## rock-salt titanium carbide
DFT (r2SCAN) results
flat-surface solar absorptance: 49 %
plasmonic figure of merit −ε′/ε″ at 633 nm: 0.00
R at 633 nm: 48 %
variation of reflectance R with polarisation at 633 nm: 0 points
ratio of the two largest principal plasma energies (smaller/larger): 1
visible light transmission (VLT) at 10 nm film thickness: 26 %

## Ca3Lu6Cu5Si5 (P-6m2)
DFT (r2SCAN) results
ΔH_f: -0.5 eV per atom

## triclinic KIO3 (potassium iodate) (P1, #1)
DFT (r2SCAN) results
highest longitudinal piezoelectric stress constant: 0.89 C/m²
piezoelectric charge coefficient d_33 along the direction of its maximum: 22.4 pC/N
maximum piezoelectric voltage constant g_33: 237.1 mV m/N
largest shear piezoelectric strain constant: 31.6 pC/N
hydrostatic piezoelectric charge coefficient: 14.1 pC/N
highest piezoelectric coupling k² for thickness-longitudinal vibration: 19.9 %

## tetragonal Mo4 P1 Si1 (P4/mcc, #124)
DFT (r2SCAN) results
volume: 14 A^3/atom

## monoclinic Au1 Li4 Na1 O4 (C2/m, #12)
r2SCAN+rVV10 results
magnetization M: 0.0 μ_B/atom

## orthorhombic CrOBr (chromium oxybromide) (Pmmn, #59)
r2SCAN+U+rVV10 results
smallest energy separation to the next band among states near the valence band maximum: 0.39 eV
minimum eigenvalue of the hole effective-mass tensor: 0.50 m_e
effective hole mass m_h* along the direction of largest mass: 3.63 m_e
splitting between the top two valence bands at the VBM: 0.62 eV

## klockmannite CuSe (P63/mmc)
r2SCAN+rVV10 results
Cu EFG V_zz: 4.58 10²¹ V/m²
asymmetry parameter of the electric field gradient at the copper site: 0.00
⁶³Cu nuclear quadrupole resonance frequency: 12.19 MHz
C_Q(⁶³Cu): 24.38 MHz

## ScP3O8F2 (C2)
DFT (r2SCAN) results
volume: 19 A^3/atom

## cubic Be4 Li1 Mg1 (F-43m, #216)
DFT (r2SCAN) results
resistivity ρ at 300 K: 7 micro-ohm cm

## tetragonal B5 C1 Rb1 (P4mm, #99)
DFT (r2SCAN) results
ΔH_f: -0.1 eV per atom

## triclinic zinc molybdate
DFT (r2SCAN) results
static dielectric constant ε_0: 8
experiment: static permittivity = 8.67 (ceramic, microwave frequency)

## Mg4As2Se (R-3m)
hybrid DFT (HSE06) results
calculated minimum direct band gap: 2.05 eV

## triclinic Ac2 Mg1 O10 Si3 (P-1, #2)
DFT (r2SCAN) results
remark: without LO-TO splitting
highest optical phonon frequency at Γ: 959 cm-1

## monoclinic SbOI (antimonyl iodide) (C2/m, #12)
r2SCAN+rVV10 results
density: 5.93 g/cm3
cohesive energy E_c: 3.30 eV per atom

## tetragonal Br1 Cl3 Pb2 (P-4m2, #115)
DFT (r2SCAN) results
ΔH_f: -1.3 eV per atom

## half-Heusler ZrPtSn
DFT (r2SCAN) results
ΔH_f: -0.3 eV per atom

## Na2PdTe2 (Cmc21)
DFT (r2SCAN) results
magnetization M: 0.0 μ_B/atom

## rhombohedral Bi1 Cl6 Cs2 Rb1 (R-3, #148)
r2SCAN+rVV10 results
remark: without LO-TO splitting
highest optical phonon frequency at Γ: 266 cm-1

## ZrCuSi (P63/mmc), wavelength: 633, thickness: 10
PBEsol, for the best-conducting or the mean polarisation results
remark: above a zero of ε1 at 1.36 eV that is too damped to count
first plasmon energy E_p (best-conducting or mean polarisation): 16.23 eV

## hexagonal Ni2 Y1 Zn3 (P6/mmm, #191)
DFT (r2SCAN) results
e-ph-limited resistivity at 300 K, minimised over current direction: 8.28 micro-ohm cm
electrical resistivity anisotropy ratio (max/min): 2.22
ρ_ph(77 K) from Ziman's formula with r2SCAN: 2.14 micro-ohm cm
temperature coefficient of the phonon-limited resistivity at 300 K in r2SCAN: 0.358 % per K
r2SCAN Drude scattering time τ at 300 K: 11.4 fs
r2SCAN plasma frequency: 5.74 eV

## tetragonal In1 Rh4 Tb3 (P4/mmm, #123)
a learned potential, quasi-harmonic to first order, on a structure that the potential relaxed and DFT didn't results
α_c (300 K, MLIP): 8.4 ppm/K

## orthorhombic Pb3 S4 Tl1 (Cmmm, #65)
DFT (r2SCAN) results
density: 7.56 g/cm3
ΔE vs. competing phases: 33 meV/atom
cohesive energy E_c: 3.34 eV per atom
DOS at E_F: 0.36 per eV per atom

## LiCu2Sn (P63/mmc)
DFT (PBEsol) results
logarithmically averaged phonon energy ħω_log: 14.3 meV
λ × mean-squared phonon energy: 87 meV²

## Be2GeO4 (P21/c), temperature: 300, bands: hse06, carriers: electrons, doping: 19
phonons at Γ and the response to a field (r2SCAN) results
low-frequency dielectric constant used as input to AMSET: 6.6
effective polar phonon frequency in energy units: 88 meV

## tetragonal Hg1 Li2 Si1 Te4 (I-4, #82)
hybrid DFT (HSE06) results
magnetization M: 0.0 μ_B/atom

## hexagonal Au1 Pb1 Sb1 (P63mc, #186)
r2SCAN+rVV10 results
volume: 27 A^3/atom

## cubic Li1 Na2 Sb1 (F-43m, #216)
DFT (PBE) results
density: 3.10 g/cm3
ΔE vs. competing phases: 40 meV/atom
cohesive energy E_c: 2.09 eV per atom

## GaSeBr (Pnnm)
DFT (r2SCAN) results
electron effective mass m*: 0.30 m_e

## GaSe (P-3m1)
r2SCAN+D4 results
calculated offset of the lowest direct gap above the band gap E_g in a free-standing single layer: 0.08 eV
single-layer E_vac − E_VBM (E_vac − E_F for a metal): 6.02 eV
vacuum-level shift from one side of a freestanding layer to the other: 0.00 eV
calculated ΔE_g (free-standing 1L − bulk): 1.13 eV
net magnetic moment per unit area of a freestanding monolayer: 0 μB per nm²

## orthorhombic K4 Mg1 O4 Zn1 (Pban, #50), temperature: 300
Boltzmann equation in r2SCAN results
isotropic average of the lattice thermal conductivity at 300 K at the r2SCAN level: 1.64 W m-1 K-1
lowest principal lattice thermal conductivity at 300 K from the phonon Boltzmann equation with r2SCAN force constants: 1.06 W m-1 K-1
lattice thermal conductivity anisotropy ratio κ_max/κ_min at 300 K (BTE, r2SCAN): 2.25
average relative linewidth ⟨Γ/ω⟩ at 300 K from the r2SCAN phonon Boltzmann equation: 5.1 %
coherence fraction κ_C/(κ_P + κ_C) at 300 K from r2SCAN BTE calculations: 27 %

## rhombohedral B2 C2 Ti3 (R-3m, #166), compare: mixture
LDA against the same mixture results
LDA energy relative to the mixture of competing phases: 4 meV/atom

## rhombohedral Cr1 F6 La1 (R-3, #148)
r2SCAN+U results
remark: the magnetic order is undecided
site magnetic moment (max.): 2.40 μB
saturation magnetisation μ_0M_s: 0.37 T
energy gain of the FM state over the most stable alternative spin configuration: 0.0 meV per magnetic atom